Computed values

bare Mo(110) surface, surface Mo atom (bonded to H and 10 Mo; level with the adsorbate-free surface's top heavy atom; one of 2 alike) beside the adsorbed product of the step AlHMe2 → AlMe2* + H*, adsorbate coverage of 0.89 per nm² by r2SCAN ΔSCF on r2SCAN+rVV10 geometries (remark: its lab check passed, but had no case like this; the product may have lower forms) → core-level Mo 3d5/2 binding energy (from the Fermi level, calibrated to one measured line) 227.73 eV, core-level Mo 3d5/2 binding-energy shift (relative to the substrate's own line) -0.17 eV, initial-state part of the Mo 3d5/2 shift (relative to the substrate's own line) -0.04 eV, final-state (screening) part of the Mo 3d5/2 shift (relative to the substrate's own line) -0.13 eV
bare Cu(100) surface, Mo atom (bonded to 6 C) of intact adsorbed Mo(CO)6, adsorbate coverage of 0.99 per nm² by PBEsol ΔSCF on r2SCAN+rVV10 geometries (remark: its lab check passed, but had no case like this; its calibration, in a metal, may not carry over; at best metastable, as a reacted form is lower; less sure for a transition metal in a compound) → core-level Mo 3d5/2 binding energy (from the Fermi level, calibrated to one measured line) 228.39 eV
bare Pt(111), Mo atom (in F5Mo; bonded to 5 F, and to Pt of the surface) of the adsorbed product of the step MoF6 → MoF5* + F*, coverage 0.94 per nm² by r2SCAN ΔSCF on r2SCAN+rVV10 geometries (remark: its lab check passed, but had no case like this; the program warned about the relaxation's electronic state; its calibration, in a metal, may not carry over; the product may have lower forms; less sure for a transition metal in a compound) → core-level Mo 3d5/2 binding energy (from the Fermi level, calibrated to one measured line) 231.28 eV
(0001) face of GaN with three quarters of its outermost gallium atoms bound to OH and the remainder to H2O, Mo atom (in F6Mo; bonded to 6 F, and to O of the surface) of reacted MoF6 (turned into F6MoO (with O from the slab, on Ga)), adsorbate coverage of 0.95 per nm² by HSE06 ΔSCF on r2SCAN+rVV10 geometries (remark: its lab check passed, but had no case like this; the slab has an unscreened polarization field; the surface is metastable, as it has a lower form; the slab's own field lowers the top's lines by roughly 0.2 eV against the substrate's; its calibration, in a metal, may not carry over; other products may be lower; less sure, as electrons probably drifted into a level that the hole pulls down; functionals disagree widely; less sure for a transition metal in a compound) → core-level Mo 3d5/2 binding energy (from the vacuum level of the adsorbate-free surface, calibrated to one measured line) 240.30 eV
bare W(110), Mo atom (bonded to 8 C, and to 4 W of the surface) of intact adsorbed Mo(C6H6)2, coverage 0.88 per nm² by RPBE ΔSCF on r2SCAN+rVV10 geometries (remark: its lab check passed, but had no case like this; partly dissociated, with a bond stretched by over 18%; its calibration, in a metal, may not carry over; less sure for a transition metal in a compound) → core-level Mo 3d5/2 binding energy (from the Fermi level, calibrated to one measured line) 227.79 eV
bare wurtzite ZnO(10-10) surface, Mo atom (bonded to 6 F, and to O of the surface) of intact adsorbed MoF6, adsorbate coverage of 0.75 per nm² by PBEsol ΔSCF on r2SCAN+rVV10 geometries (remark: its lab check passed, but had no case like this; its calibration, in a metal, may not carry over; at best metastable, as a reacted form is lower; a bond of the surface opens; less sure, as electrons probably drifted into a level that the hole pulls down; functionals disagree widely; less sure for a transition metal in a compound) → core-level Mo 3d5/2 binding energy (from the vacuum level of the adsorbate-free surface, calibrated to one measured line) 238.41 eV
monoclinic HfO2(010) between Mo(110) electrodes with 5.6 more O per nm², Mo atom (bonded to 1 Si at 2.47 Å and 12 Mo at 2.62 to 3.15 Å; bonded to the added Si; 2.3 Å into the electrode from the electrode's outer plane) at Si on Mo's site (0.4 Å into the electrode from the electrode's outer plane) in a stack by r2SCAN ΔSCF (remark: atoms' shifts narrowly missed their lab check; one small model of the interface; includes a wider rearrangement of the stack) → core-level Mo 3d5/2 binding energy (from the Fermi level, calibrated to one measured line) 227.94 eV, core-level Mo 3d binding-energy shift (relative to the mean line inside the electrode without the defect) -0.20 eV
hydroxylated monoclinic ZrO2(-111) surface (4.5 bridging OH/nm²), Mo atom (bonded to O and 4 Cl, and to 2 O of the surface) of intact adsorbed MoOCl4, adsorbate coverage of 0.75 per nm² by r2SCAN ΔSCF on r2SCAN+rVV10 geometries (remark: its lab check passed, but had no case like this; its calibration, in a metal, may not carry over; a bond of the surface opens; less sure, as electrons probably drifted into a level that the hole pulls down; functionals disagree widely; less sure for a transition metal in a compound) → core-level Mo 3d5/2 binding energy (from the vacuum level of the adsorbate-free surface, calibrated to one measured line) 237.54 eV
amorphous Al2O3 sandwiched between Mo(110) electrodes with 6.2 additional O atoms/nm², Mo atom (bonded to 2 O at 2.15 to 2.25 Å and 7 Mo at 2.54 to 3.12 Å; 3.0 Å from the defect's centre; in the electrode's outer plane) at La on Mo's site (0.6 Å outside the electrode's outer plane) in a stack by LAK ΔSCF on r2SCAN geometries (remark: atoms' shifts narrowly missed their lab check; one small model of the interface; the stack has a lower, rebuilt form) → core-level Mo 3d5/2 binding energy (from the Fermi level, calibrated to one measured line) 227.95 eV, core-level Mo 3d binding-energy shift (relative to the mean line inside the electrode without the defect) -0.17 eV